NbO10VW2 in No. 99, neutral O vacancy (Vac_{O}) (next to 1 Nb), 28 atoms per supercell by r²SCAN → avg. 1NN radial relaxation around the defect (+ outward, − inward) 0.215 Å, largest displacement of a host atom 0.215 Å
In4GaAlSb6 in P3m1, neutral In vacancy (site 1 of 4), 36-atom cell by r²SCAN → avg. 1NN radial relaxation around the defect (+ outward, − inward) -0.363 Å, largest displacement of a host atom 0.410 Å
CdHg7S4Se4 in No. 6, neutral S on the Se site (S_{Se}) (site 1 of 4), 32 atoms per supercell by r²SCAN → avg. 1NN radial relaxation around the defect (+ outward, − inward) -0.080 Å, largest displacement of a host atom 0.107 Å
MgTe7Zn6 in No. 160, neutral Te on the Zn site (Te_{Zn}) (site 6 of 6), 42 atoms per supercell by GGA-PBEsol → avg. 1NN radial relaxation around the defect (+ outward, − inward) 0.304 Å, largest displacement of a host atom 0.472 Å
Sn2Pt2S7Te in Cm, neutral S vacancy (site 5 of 5), 24-atom cell by HSE → avg. 1NN radial relaxation around the defect (+ outward, − inward) 0.057 Å, largest displacement of a host atom 0.191 Å
CGe2Si5 in No. 156, neutral C on the Si site (C_{Si}) (site 4 of 5), 32 atoms per supercell by r²SCAN → avg. 1NN radial relaxation around the defect (+ outward, − inward) -0.281 Å, largest displacement of a host atom 0.328 Å
CoNi2Pt in No. 123, neutral Pt vacancy (V_{Pt}), 32 atoms per supercell by r²SCAN → avg. 1NN radial relaxation around the defect (+ outward, − inward) -0.049 Å, largest displacement of a host atom 0.060 Å
CrPd9Cu2 in P4/mmm, neutral Pd-on-Cr antisite, 48-atom cell by GGA-PBEsol (remark: not the ground state) → avg. 1NN radial relaxation around the defect (+ outward, − inward) 0.033 Å, largest displacement of a host atom 0.033 Å